Simulation summary

With rVV10, we obtain for C14H14N4O6 [P-1] a calculated band gap of 1.78 eV.
Calculations on Ge3 Se5 Sn3 Te1 [P4mm] with DFT-HSE06 yield a unit cell dimension a of 4.171 Å, a c-axis length of 17.93 Å, a mass density of 5.837 g/cm^3, a mean distance to the closest neighbouring atom of 2.725 Å, a shortest Te–X distance (X in the first shell) of 2.823 Å and a longest center-to-vertex distance in the Te coordination polyhedron of 3.276 Å.
Calculations on Be2 Bi1 P3 Si2 [C2] with DFT-HSE06 yield a calculated band gap of 0.99 eV.
With SevenNet-0 (machine-learned potential), we obtain for As3 Ga5 In1 N3 [Pmm2] a lowest zone-center optical phonon frequency (negative if imaginary) of 45.85 cm^-1.
Calculations on Al4 Ba1 Pb1 S8 [P422] ((100) plane strained biaxially by -3%) with Hartree-Fock yield a calculated band gap of 9.68 eV.
Calculations on TiNiGe half-Heusler (+0.8% uniaxial deformation along [111]) with DFT-PBEsol yield an electron effective mass of 0.88 m_e.
Calculations on In1 Pd1 Sn1 [R3m] with SevenNet-0 (machine-learned potential) (remark: without LO-TO splitting) yield a highest Γ-point phonon frequency of 153 cm^-1.
Calculations on Nb1 Sb1 Ti1 [I4/mmm] with DFT-r2SCAN yield a density of electronic states g(E) within roughly 0.2 eV on either side of the Fermi level of 0.669 states/eV per atom, a G_VRH of 40.16 GPa, a Young's modulus (Voigt–Reuss–Hill average) of 109.1 GPa, a structural energy difference relative to the I4mm form of -87.18 meV atom⁻¹ and a ν_H of 0.358.
Calculations on Bi1 K1 Na2 [Pmmn] with PET-MAD-S 1.6 (machine-learned potential) yield a lowest zone-center optical phonon frequency (negative if imaginary) of 50.76 cm^-1.
With rVV10, we obtain for C6FI2N3O6 [C2] (-2% uniaxial strain along [001]) a strain energy per atom of 0.215 meV atom⁻¹ and a uniaxial stress (tension positive) of -0.221 GPa.
With DFT-r2SCAN, we obtain for Pt2PdNi4 [C2/m] (no spin) a density of electronic states g(E) within roughly 0.4 eV on either side of the Fermi level of 1.889 states/eV per atom.
With DFT-r2SCAN, we obtain for Ni [R-3m] a magnetic moment of 0.71 μ_B/atom. In the lab, Ni (Fm-3m) shows a saturation moment per atom of 0.6 μB (bulk value).
With DFT-HSE06, we obtain for As2 Ca1 Mg1 Rb2 [P4̄m2] an enthalpy of formation of -0.84 eV per atom.
With DFT-HSE06, we obtain for Al8 As4 Ga1 In1 P6 [Pm] ((001) plane strained biaxially by +0.75%) a calculated lowest direct bandgap of 2.128 eV, a strain energy per atom of 1.274 meV atom⁻¹ and an avg. in-plane stress (+ = tension) of 1.439 GPa.
With r²SCAN+D3(BJ)-ATM+SOC, we obtain for Hf1 S1 Se7 Sn3 [P3m1] an electron effective mass of 0.49 m_e.
Calculations on Ac2 Fe1 Na1 O6 [Fm3̄m] with DFT-HSE06 (remark: not the ground state; doubtful: it includes the strain energy of another functional's geometry) yield an enthalpy of formation of -2.41 eV per atom.
Calculations on Nb2 Si3 Ti2 [R3̄m] with DFT-PBEsol yield a density of electronic states g(E) within roughly 0.2 eV on either side of the Fermi level of 0.472 states/eV per atom.
With HISS, we obtain for Cd3Y4Fe2 [P2/m] (no spin) a calculated band gap of 0.00 eV.
With DFT-HSE06, we obtain for Cr1 Rh2 Se4 [C2/m] (FM configuration) a magnetic moment of 0.57 μ_B/atom.
Calculations on Cs3 H3 Mo1 O3 [R3] (in the unit cell of Cs₃MoO₃F₃) with AM05 yield an electron effective mass of 1.04 m_e.
With MACE-MPA-0 (machine-learned potential), we obtain for Ge1 O4 Pt1 [I4₁md] an elastic modulus C44 of 90.58 GPa, a ν_H of 0.334, a longitudinal wave speed c_L in a polycrystal of 5.574 km/s, a shear sound speed (polycrystalline) of 2.786 km/s and a Debye temperature from elastic constants of 423.4 K.
Calculations on Al1 Au1 Se4 Sn1 [I4̄] with DFT-PBEsol yield an electron effective mass of 0.08 m_e.
With MACE-MPA-0 (machine-learned potential), we obtain for AuPt5 [C2/m] (at 16 GPa) a G_VRH of 68.71 GPa, a Young's modulus (Voigt–Reuss–Hill average) of 191.8 GPa, a ν_H of 0.396, a longitudinal wave speed c_L in a polycrystal of 4.303 km/s, a shear sound speed (polycrystalline) of 1.788 km/s and a Debye temperature from elastic constants of 243.7 K.
Calculations on Cu4 Sc3 [I4/mmm] ((001) plane strained biaxially by +1.6%) with DFT-PBEsol yield a density of electronic states g(E) within roughly 0.2 eV on either side of the Fermi level of 0.715 states/eV per atom, an electron spin polarization in an energy window around E_F of 39.55 %, a largest single-site spin moment (m_max) of 0.218 μ_B, a strain energy per atom of 2.996 meV atom⁻¹ and an avg. in-plane stress (+ = tension) of 1.791 GPa.